With r²SCAN, we obtain for ordered K₂Se₀.₅S₂.₅ in Cm, #8 a density of 2.374 g/cm^3, a mean nearest-neighbor separation of 2.577 Å, a lattice parameter a of 10.05 Å, a cell length b of 7.359 Å, a c-axis lattice parameter of 7.482 Å and a lattice angle β of the conventional cell of 90.48 °. With GGA-PBEsol, we obtain for VNbCSn in P-3m1 an E_f of -0.5 eV/atom. Calculations on 3R-niobium disulfide (-1% (0001) biaxial strain) with HSE06+D3(BJ) yield a V/N of 18 Å^3/atom. With HSE06, we obtain for Mo₆AlGe in Pm-3, #200 (remark: without LO-TO splitting) a highest optical phonon frequency at Γ of 358 cm⁻¹.